Computed values

According to LDA, 6-layer MoS<sub>2</sub> stacked as AbA BcB CaC AbA BcB AbA (anion sites upper case, cation sites lower case) (stacking listed bottom to top, anions in uppercase) (remark: not checked against measurements; the LDA lacks long-range dispersion) has an interlayer binding energy per interface of 12.57 meV/Å². At the optB86b-vdW level, a 4-layer stack of WS2 in AbA CaC AcA CbC stacking (sites lettered from the bottom, anions in capitals) (remark: not checked against measurements; this method probably binds layers somewhat too strongly) shows an interlayer binding energy per interface of 25.15 meV/Å². At the optB86b-vdW level, a stack of MoSe2, MoSe2 and WSe2 (bottom to top) in AbA CaC BcB stacking (site letters run upward, cations lowercase and anions uppercase, layers constrained to equal in-plane lattice constants) (remark: not checked against measurements; sensitive to the choice of valence shells) shows an interlayer binding energy per interface of 24.95 meV/Å².